Computed values

[B2GP-PLYP-D3(BJ)//ωB97X-D3(BJ)] gas-phase dissociative electron attachment e⁻ + HfEt(NMe2) → HfEt⁻ + NMe2 (remark: not checked against measurements; the spin-orbit correction may lower a closed shell slightly too much): thermochemical threshold energy at 0 K = 4.12 eV
[PW6B95-D3(BJ)//ωB97X-D3(BJ)] the gas-phase ligand exchange MoF6 + SiH3N(CH3)2 → Mo(N(CH3)2)F5 + SiH3F (remark: not checked against measurements): reaction enthalpy at 298 K = -101.1 kJ/mol
[r²SCAN+rVV10 on rescaled rev-vdW-DF2 geometries] substitutional In on one Si site 3.2 Å below the Si-terminated Mo3Si(110) surface (remark: the same calculation in rev-vdW-DF2 missed its lab check on pure metals): substitution energy (In taken from gaseous InH3 minus 3/2 H2, Si returned to solid Si) = -0.01 eV
[HSE06-D3//r²SCAN+rVV10] ZrCp(NMe2)3 adsorbed on Si(110), with one H on each top Si atom, coverage 0.80 per nm², intact (remark: not checked against measurements): adsorption energy (negative if bound) = -0.72 eV
[RPBE on r²SCAN+rVV10 geometries] one Bi atom on suspended single-layer 1H-WS2 with two adjacent S2 double vacancies, each an empty column (remark: the same calculation in r2SCAN+rVV10 missed its lab check): energy relative to the free atom (at the transition state for passing through) = 3.35 eV, energy relative to an adatom on the pristine sheet (at the transition state for passing through) = 3.28 eV
[transition-state theory on r²SCAN+rVV10] amorphous Si3N4 with 4.3 NH2 and 4.3 NH per nm², H2 adsorbed on a full inhibitor layer of trichloro(propyl)silane (bound by Si(nPr)Cl3 + H* → SiC3H7Cl2* + HCl; 2.6 per nm²), 1.16 nm² cell, gas at 10 Pa (remark: this method missed its lab check on layers' densities and losses; one patch of a glass that a learned potential made; the slab has a lower form): log10 of the equilibrium fractional coverage by the intact molecule, ignoring reactions (250 °C) = -7.8
[r²SCAN+rVV10] S-adsorbed Al(110) (θ = 13.3 S/nm², initially adsorbate-free surface), 0.90 nm² cell (remark: a rebuilt layer, which a real surface needn't reach; from a provisional projection): mean S-Al ICOHP (added S bonded to 3 Al, with at least one of those over 0.6 Å above it) = -4.66 eV, mean S-Al bond order ICOBI (added S bonded to 3 Al, with at least one of those over 0.6 Å above it) = 0.65
[r²SCAN] Al3Sc (scandium trialuminide) (Pm-3m, #221), indium-on-scandium substitution (InSc): relaxation volume (216-site supercell) = 9.0 Å³, distance from the defect atom to the nearest Al atom = 2.91 Å, Bader charge of the In defect atom = -0.38 e
[r²SCAN+rVV10//rev-vdW-DF2] MoO(H2O)(NH)_ads → MoO(NH)_ads + H2O_ads on Mo2N(001) (β phase, Mo/N surface termination) (remark: this method puts whole depositions too far uphill): reaction energy (each species adsorbed separately) = -0.01 eV
[r²SCAN+rVV10] amorphous SiO2 with 1.4 free OH per nm², etch step (*O)3SiF + HCl(g) → (*O)2SiClF + *OH (HCl breaking the Si-O back bond), at the Si that starts bonded to F at 1.58, O at 1.62, O at 1.64 and O at 1.66 Å, whose 1.66 Å bond breaks, 1.45 nm² cell (remark: one patch of a glass that a learned potential made; one site of one small amorphous model; the surface is metastable, as it has a lower form; charges from the smooth valence density): total Bader charge of the atoms that came from the gas (at the transition state) = -0.05 e, total Bader charge of the atoms that came from the gas (with the products adsorbed) = -0.09 e
[r²SCAN-D4//ωB97X-D3(BJ)] dissociative (e,2e) reaction of gas-phase SiHF2I leading to neutral SiHFI and the F⁺ ion (remark: not checked against measurements): thermochemical threshold energy at 0 K = 24.02 eV
[ωB97M(2)//PBE0-D3(BJ)] the gas-phase reaction GaH2(NiPr2) → GaH + HNiPr2 (remark: not checked against measurements): reaction enthalpy at 298 K = 113.1 kJ/mol
[TASK] an O vacancy near the interface of amorphous SiO2 on amorphous InGaZnO4 (model 2), 5.7 Å into the amorphous SiO2 from interface 1, at a site bonded to 2 Si (remark: one site in one model; the same calculation in HSE06 missed its lab check): transition level above valence band of amorphous InGaZnO4 (+2/0) = 1.14 eV
[r²SCAN+rVV10] one Fe atom on free-standing monolayer 1H-WSe2 with two neighbouring empty Se columns (remark: not checked against measurements; assumes that the spin changes freely; leaving the opening costs more): barrier to pass through the sheet from where it lands = 1.15 eV
[transition-state theory on ωB97M-V//r²SCAN+rVV10] a-Al2O3 slab with 7.2 surface OH per nm², tetrakis(dimethylamido)hafnium adsorbed on a full inhibitor layer of ethanol (bound by EtOH + OH* → C2H5O* + H2O; 5.4 per nm²), 1.11 nm² cell (remark: not checked against measurements; one patch of a glass that a learned potential made; the slab has a lower form; with estimated vibrations): Arrhenius activation energy of molecular desorption (250 °C) = 0.82 eV, log10 of the rate constant of molecular desorption in s⁻¹ (150 °C) = 9.3, log10 of the rate constant of molecular desorption in s⁻¹ (250 °C) = 11.2, log10 of the rate constant of molecular desorption in s⁻¹ (350 °C) = 12.5
[RPBE on rescaled r²SCAN geometries] NiAl (nickel monoaluminide) (Pm-3m, #221), one S atom captured by the Al monovacancy, S next to 8 Ni and 6 Al (remark: not checked against measurements; the lone vacancy reconstructs, with one Ni atom moved from its own site to a site of Al): binding energy of interstitial S to the vacancy (positive if they attract, without zero-point energy) = 3.34 eV, binding energy of interstitial S to the vacancy (positive if they attract, with zero-point energy from r2SCAN) = 3.40 eV
[r²SCAN] Cl substituted for Co at the Σ3 (112)[1-10] STGB in cubic fluorite-type CoSi2, substituting for Co 1.1 Å from the boundary plane, one solute atom per 1.04 nm² (remark: not checked against measurements): segregation energy from a substitutional site in bulk CoSi2 (negative if bound) = -0.53 eV
[RPBE//rev-vdW-DF2] H_ad on Mo(110) (remark: the same calculation in rev-vdW-DF2 missed its lab check): formation energy (against H2(g)) = -0.58 eV
[PBEsol on r²SCAN geometries] Mo_Zr in a-Zr41Si11N48, mean over sites (remark: not checked against measurements; a learned potential made the glass): substitution energy (against bulk Mo and bulk Zr) = 2.75 eV
[ωB97X-D3(BJ)] the transition state of the gas-phase silylation InF3 + SiH4 → In(SiH3)F2 + HF, singlet path: In-F distance (breaking bond) = 2.12 Å, In-F Mayer bond order (breaking bond) = 0.46, H-Si distance (breaking bond) = 1.82 Å, H-Si Mayer bond order (breaking bond) = 0.43, In-Si distance (forming bond) = 2.72 Å, In-Si Mayer bond order (forming bond) = 0.54
[HSE] amorphous indium zinc oxide (In:Zn = 1:1 in atomic ratio) with interstitial oxygen, at a site where it rests at charge 0 as a peroxide ion, with O bonded to Zn at 1.99 Å, Zn at 2.16 Å, In at 2.21 Å, and O bonded to Zn at 2.12 Å, Zn at 2.19 Å, In at 2.30 Å (remark: a learned potential made the glass; not checked against measurements, and a related check on crystals missed; the RPA puts such levels lower in energy; one site in one model): transition level below conduction band (0/-2) = 0.54 eV
[CCSD(T)//ωB97X-D3(BJ)] gas-phase dissociative electron attachment e⁻ + WCpH2 → WH2 + Cp⁻ (remark: not checked against measurements; a ground state's spin is unsure): thermochemical threshold energy at 0 K = 2.48 eV
[HSE06 on r²SCAN geometries] amorphous In-Ga oxide (In:Ga = 1:1), O atom (neighbours In at 2.16 Å (which has 5 O), In at 2.17 Å (4 O), In at 2.31 Å (6 O), In at 2.48 Å (6 O); 2.54 Å from the defect) at an O vacancy (charge +1; the missing O was bonded to 3 In; nearest metals In at 2.0 Å, In at 2.0 Å, In at 2.4 Å, Ga at 3.2 Å and In at 3.5 Å) (remark: not checked against measurements; a learned potential made the glass; this form is never the stable one in HSE06): isotropic ¹⁷O hyperfine coupling = -77.3 MHz, principal ¹⁷O hyperfine value (smallest in size) = -66.7 MHz, principal ¹⁷O hyperfine value (middle in size) = -67.8 MHz, principal ¹⁷O hyperfine value (largest in size) = -97.3 MHz
[r²SCAN+rVV10] HNMe2 adsorbed on bare wurtzite ZnO(10-10), coverage 0.75 per nm², intact: adsorption energy (negative if bound) = -1.75 eV